Mg4CsPAs2 in P4/mmm, tetragonal was studied in DFT-r2SCAN, where its lowest optical phonon at the zone centre (negative if imaginary) equals 41.71 cm⁻¹, its mean electronic relative permittivity equals 6.222 and its long-wavelength refractive index (mean over directions) equals 2.494.
Au3VTe4 in P-43m was studied in DFT-PBEsol, where its lowest optical phonon at the zone centre (negative if imaginary) equals 33.63 cm⁻¹ and its birefringence (extraordinary less ordinary index) equals 0.000.